rev-vdW-DF2 run on clean GaN(10-10) surface, ordered monolayer of the sulfonic acid C18H38O3S (R-SO3H → RSO3* + H*, R = octadecyl, H* on a surface anion) (remark: this kind of calculation missed its lab check) finished: packing density with the lowest energy per molecule among 2.43, 3.04 and 4.06 = 3.04 molecules/nm²
PBEsol on r²SCAN geometries run on Mo(110), with half a layer of O in threefold hollows (2×1), then modified (added Cl: 7.2 per nm²), recoil ejection of Cl from the surface, kick along the outward normal to the Cl atom, which has 3 Cl-Mo bonds to the surface and is outermost, 1.12 nm² cell at 0 K (remark: the same calculation in r2SCAN missed its lab check on differences between elements' cohesive energies) finished: energy to remove a neutral Cl atom to infinity without relaxation = 3.39 eV
ωB97M-V/C-PCM//B3LYP-D4 run on aqueous reaction HF + H10F2N4Si4 (SMILES F[Si]1(F)N[SiH2]N[SiH2]N[SiH2]N1) → SiF3(NHSiH2NHSiH2NHSiH2NH2), in pure water, 1 M undissociated molecules, continuum solvation only (remark: checked against only a few measurements) finished: Gibbs free energy of reaction at 25 °C = -30.2 kJ mol⁻¹
rev-vdW-DF2 run on the reaction (CH3)2NNH2* → CH3N(CH2)NH2* + H* on Ru(0001) precovered with 2.5 acac per nm², 1.59 nm² cell, acac: acetylacetonate (remark: this method missed its lab check on clean surfaces' barriers; any barrier to entering the layer is left out) finished: Ea,app (from the gas-phase reactant) = -0.62 eV
LDA run on α-In2Se3-type monolayer Al2SeTe2 (Te-Al-Se-Al-Te, bottom to top), AbCaB stacking (octahedral metals, centred middle anion), cell fixed to the polar form (remark: not checked against measurements; the gap closes away from the polar form, so it's sensitive to the k-mesh) finished: energy relative to the polar phase = 408.99 meV per 5-atom cell
PW6B95-D3(BJ)//ωB97X-D3(BJ) run on pre-reaction complex of the gas-phase ligand exchange RhCl3 + SiH2I2 → RhCl2I + SiH2ClI, in the singlet electronic state (remark: not checked against measurements; a ground state's spin is unsure) finished: ΔH_298 with respect to the isolated reactants = -99.5 kJ mol⁻¹
CCSD(T)//ωB97X-D3(BJ) run on gas-phase ligand exchange CuI + HN(CH3)2 → Cu(N(CH3)2) + HI (remark: the same calculation in ωB97M-V missed its lab check on transition metals' reaction enthalpies) finished: reaction enthalpy ΔHr (298 K) = 181.0 kJ mol⁻¹
PBEsol on r²SCAN geometries run on zirconium disilicide (ZrSi2) (Cmcm, No. 63), substitutional Ru on the Si site, most favorable crystallographically distinct site, rich conditions limited only by the pure elements or spontaneous vacancies, no other intermetallics or compounds included (remark: not checked against measurements) finished: solution energy of Ru under Zr-rich conditions, relative to bulk Ru = -0.22 eV, solution energy of Ru under Si-rich conditions, relative to bulk Ru = 0.92 eV
ωB97M-V//r²SCAN+rVV10 run on bare a-Al2O3 slab, reaction AlCl3(CO)* + 3 H* (on O) → Al vacancy holding 3 H + AlCl3(CO)(g) at a top Al atom (originally bonded to 3 O), A = 1.11 nm² per surface cell (remark: not checked against measurements; a state may be metastable; one patch of a glass that a learned potential made) finished: etch product desorption energy = 2.97 eV
r²SCAN ΔSCF on r²SCAN+rVV10 geometries run on SiO2(101) (α-cristobalite, single SiOH: 4.9 nm⁻²), O atom (in BrHOSb; bonded to H and Sb; accepting an H bond from O, donating an H bond to O) of the adsorbed product of the step O-SbBr2* + H2O → O-SbBr(OH)* + HBr (earlier: SbBr3 binds at O-H and loses Br as HBr), 0.61 nm⁻² coverage (remark: its lab check passed, but had no case like this; the product may have lower forms) finished: initial-state contribution to the O 1s core-level shift relative to the substrate peak = 0.26 eV
HSE06 on r²SCAN geometries run on amorphous indium gallium zinc oxide with an atomic ratio of In:Ga:Zn = 5:1:3, In atom (bonded to 5 O; 2.58 Å from the defect) at interstitial H (charge +1; as a hydroxyl; nearest metals In at 2.6 Å, In at 2.6 Å, In at 2.7 Å, In at 2.7 Å and In at 2.8 Å) (remark: such values missed their lab check, which had only other elements; a learned potential made the glass) finished: ¹¹⁵In quadrupolar coupling constant C_Q = 164 MHz
B3LYP-D4/C-PCM with no outer waters run on aqueous [Co(C10H12N2O8)]⁻, octahedral, singlet, ligand bound by 2 amine N and 4 carboxyl O; ligand, in any protonation state: ethylenediaminetetraacetate finished: zero point energy EZP = 636.2 kJ mol⁻¹, Co coordination number = 6